GGA-PBEsol predicts that SrMn2F6 (space group P-31m) has a lowest optical phonon frequency at Γ (imaginary shown as negative) of 83.61 1/cm.
GGA-PBEsol predicts that WIr5Al4 intermetallic (space group P4/mmm) has a lowest optical phonon frequency at Γ (imaginary shown as negative) of 60.63 1/cm.
GGA-PBEsol predicts that MgTaGe (space group P4/nmm) has a lowest optical phonon frequency at Γ (imaginary shown as negative) of 125.7 1/cm.
SevenNet-0 (machine-learned potential) predicts that ordered AlP0.2Sb0.8 (space group I-4) has a lowest optical phonon frequency at Γ (imaginary shown as negative) of 75.22 1/cm.
PET-MAD-S 1.6 (machine-learned potential) gives CsLiTlBi intermetallic (space group R3m) a lowest optical phonon frequency at Γ (imaginary shown as negative) of 49.42 1/cm.
GGA-PBEsol gives niobium titanium vanadium oxide (Nb2TiVO8) (space group Imm2) a lowest optical phonon frequency at Γ (imaginary shown as negative) of 91.46 1/cm.
GGA-PBEsol predicts that Sr3Au2In7 (space group C2/m) has a lowest optical phonon frequency at Γ (imaginary shown as negative) of 34.43 1/cm.
GGA-PBEsol gives IrCo4Ag3 intermetallic (space group P3m1) a lowest optical phonon frequency at Γ (imaginary shown as negative) of 32.81 1/cm.
MACE-MPA-0 (machine-learned potential) gives FeCo2Ni2 intermetallic (space group R3m) a lowest optical phonon frequency at Γ (imaginary shown as negative) of 80.54 1/cm.
GGA-PBEsol predicts that Cr2Al3 intermetallic (space group P4132) has a lowest optical phonon frequency at Γ (imaginary shown as negative) of 149.2 1/cm.
rVV10 predicts that BiSb3Se4Te2 (space group Cm) has a lowest optical phonon frequency at Γ (imaginary shown as negative) of 32.99 1/cm.
PET-OMat-S (machine-learned potential) gives V5Mn6Si (space group Cmmm) a lowest optical phonon frequency at Γ (imaginary shown as negative) of 168.9 1/cm.